Formula  Space group  Case  Method  Remark  Result
amorphous InGaZnO4 (cooled at 3 K/ps)  -  Zn atom (bonded to 4 O; 2.72 Å from the defect) at an O vacancy holding one H (charge -1; as H on metal; the missing O was bonded to 1 In, 1 Ga and 2 Zn; nearest metals Ga at 1.2 Å, Ga at 1.7 Å, Ga at 2.8 Å, Zn at 3.0 Å and In at 3.3 Å)  LAK on r2SCAN geometries  such values missed their lab check; a learned potential made the glass; it may ionize in a larger cell; metals trap two of the electrons, and in HSE06 such forms are almost never as stable as charge +1; the sign means little, as η is near 1  C_Q (e²qQ/h) of ⁶⁷Zn 19.8 MHz
metal-ferroelectric-metal stack of (001)-oriented P4mm BaTiO3 and Ag(001) electrodes at zero bias  -  17 cation planes thick, ending in TiO2, fcc Ag strained to fit the film, abrupt single-domain model  r2SCAN+rVV10  not checked against measurements  out-of-plane strain ε_zz in the middle of the film (vs. bulk at the same in-plane lattice constants) -0.8 %; bulk value of the average out-of-plane cation–anion polar shift 0.14 angstrom
gas-phase reaction Hf(CH3O)(MeCp)2(CH3) + C6H5OH → Hf(OC6H5)(MeCp)2(CH3) + CH3OH  -  second reactant: a molecular model of a phenolic hydroxyl; surface modeled: an oxidised carbon mask, or a resist  transition-state theory with Eckart tunneling on ωB97M-V//ωB97X-D3(BJ)  not checked against measurements; overstated, as the saddle lies below the reactants  high-pressure-limit log₁₀(reaction efficiency per collision) at 100 °C -6.5; high-pressure-limit log₁₀(reaction efficiency per collision) at 200 °C -6.8; high-pressure-limit log₁₀(reaction efficiency per collision) at 300 °C -6.9; high-pressure-limit log₁₀(reaction efficiency per collision) at 400 °C -7.0
Mn substituting for Al at the metastable form of the coincidence interface of RuAl(110) with O-terminated α-quartz SiO2(0001)  -  solute coverage 1 atom per 1.26 nm², 10:6 coincidence cell, 0° rotation, SiO2 strained 1.1% and -1%  DFT (PBEsol)  the same calculation in r2SCAN missed its lab check; an idealized interface, with no sites tried inside the SiO2; the partner has distorted; the clean interface may be only metastable; the interface was relaxed in a higher electronic state; the conductor would break within itself first; the fracture surfaces are metastable; the bare oxygen-rich face may have a lower form  Rice-Wang ΔW_sep per solute, solute retained on the cleaved RuAl surface (< 0 embrittling) 0.06 eV
wurtzite gallium mononitride  P6_3mc  Ga-site vacancy paired with a Mn-on-Ga substitution, total magnetic moment 5 μB for q = 0 and 4 μB for q = -1  DD-r2SCAN  the spin is unsure  ΔQ (0/-1) 1.76 amu^½ Å; largest atom displacement on changing charge state, 0/-1 0.12 angstrom
Pmmn Cu3Al(100) under a thin melt-quenched SiO2 layer  -  layer of 39 atoms per nm², mean of 2 samples, 92 Å² surface cell, with the a axis shorter than b  PBEsol + Boltzmann transport  the same calculation in r2SCAN missed its lab check on pure metals; a learned potential made the layer  1 - p (0 for a specular surface) 0.511; ⟨Δρ·d⟩ per surface, average over current directions, thick film 8.25 μΩ cm nm; thickness-normalised excess resistivity Δρ·d for one surface of a thick film, current in the [001] direction 7.69 μΩ cm nm; thickness-normalised excess resistivity Δρ·d for one surface of a thick film, current in the [010] direction 8.82 μΩ cm nm
pre-reactive complex for gas-phase ligand exchange between InCl3 and Al(CH3)3 to form In(CH3)Cl2 and Al(CH3)2Cl  -  singlet state  PW6B95-D3(BJ)//ωB97X-D3(BJ)  not checked against measurements  relative enthalpy at 298 K (vs. separated reactants) -40.5 kJ mol⁻¹
α-gallium sesquioxide  R-3c  Na in an interstitial position  DD-RSH-CAM + a hydrogenic model with r2SCAN's band mass  a lower state may be missing; the host's gap may be too wide; this method missed its lab check  donor level (0/+1) above E_v 5.87 eV; donor level (0/+1) below E_c 0.02 eV
iridium  Fm-3m  interstitial helium atom at the 1/2⟨110⟩ edge dislocation, b = 1/2⟨110⟩, line direction ⟨112⟩, slip plane (111), defect spacing of 9.4 Å along the line  r2SCAN on PBEsol geometries  this method missed its lab check in other metals  defect–dislocation binding energy, positive for attraction 3.42 eV
In–N bond scission in In(OH)2(H2O)-NH2, a molecular model of InN, via acidic hydrolysis with H3O⁺ in water  -  reactants plus 3 explicit H2O, etchant conc. 1 M, hydrolysis route  ωB97M-V/C-PCM//B3LYP-D4  this method missed its lab check; includes the metal's uptake of water; the metal may hold too few waters  complexation free energy at 25 °C (reactant complex minus separated reactants) -51.0 kJ mol⁻¹; activation free energy ΔG‡ for breaking the In-N bond at 25 °C (referenced to infinitely separated reactants) -4.7 kJ mol⁻¹; ΔG_PC relative to isolated reactants (T = 25 °C) -44.1 kJ mol⁻¹
gaseous Zr(GeH3)Cl3⁺  -  doublet, cation of: trichloro(germyl)zirconium  ωB97X-D3(BJ)  -  distance between Zr and Ge 2.857 angstrom; distance from central Zr to ligand Cl 2.277 angstrom; minimum Cl-Zr-Cl angle 115 degrees; max. bond angle Cl-Zr-Cl 117 degrees; minimum Cl-Zr-Ge angle 93 degrees; maximum Cl-Zr-Ge angle 119 degrees
gaseous Si(SH)3  -  name: tris(sulfanyl)silicon  binary-encounter-Bethe (BEB) theory on Hartree-Fock orbitals with an ωB97M-V threshold  not checked against measurements  σ_ion (total, electron impact, 8 eV) 0.0580 Å²; σ_ion (total, electron impact, 10 eV) 0.411 Å²; σ_ion (total, electron impact, 12 eV) 1.23 Å²; σ_ion (total, electron impact, 15 eV) 3.38 Å²; σ_ion (total, electron impact, 20 eV) 7.14 Å²; σ_ion (total, electron impact, 30 eV) 11.7 Å²
aqueous oxidation of the Si-As bond of SiH2(OH)-AsH2 (a cluster model of arsenic-doped silicon) by HO2⁻  -  with 3 extra water molecules treated explicitly, 1 mol L⁻¹ etchant, oxidation via a multistep mechanism  ωB97M-V/SMD//B3LYP-D4  this method missed its lab check  electronic energy of the entrance-channel complex relative to the separated-reactant asymptote -64.5 kJ mol⁻¹; electronic energy of transition state 1 (silicon–oxygen bond formation) referenced to the infinitely separated reactants -35.2 kJ mol⁻¹; ΔE_elec of the intermediate (adduct) vs. separated reactants -67.6 kJ mol⁻¹; electronic energy of the second transition state relative to the separated reactants (As-O forms, Si-As breaks, O-O breaks and H transfer) -31.3 kJ/mol; product complex (PC) electronic energy relative to infinitely separated reactants -452.7 kJ mol⁻¹
single calcium adatom on an unsupported perfect monolayer of h-BN  -  adsorption geometry, 72-atom sheet under periodic boundary conditions  r2SCAN+rVV10  -  highest occupied level relative to vacuum on the atom side -3.71 eV; ε_LUMO relative to E_vac on the atom's side -1.71 eV
(111) surface of germanium with every outermost atom terminated by a single hydrogen atom  -  etch step (*Ge)SiH2F + H2O(g) → *GeH + SiH2F(OH)(g) (H2O breaking the last Si-Ge back bond), in-plane cell area of 1.25 nm²  r2SCAN+rVV10  -  change in zero-point energy from the adsorbed reactant to the transition state -0.03 eV; zero-point energy correction to the TS energy with respect to the isolated reactants 0.06 eV; zero-point energy correction to the adsorption energy prior to reaction 0.1 eV; change in zero-point energy from isolated reactants to isolated products -0.01 eV
beta-Si3N4  P63/m  interstitial Ir, net spin 1 μB at charge 0 and 0 μB at charge -1  DFT (r2SCAN)  such energies were too low in their lab check  vertical photoluminescence energy for electron capture at charge 0 1.05 eV; vertical optical transition energy for electron ionization at q = -1 3.87 eV; vertical PL energy, valence band hole captured by the defect at q = -1 1.12 eV; Franck-Condon photoionization energy for hole release from charge 0 3.94 eV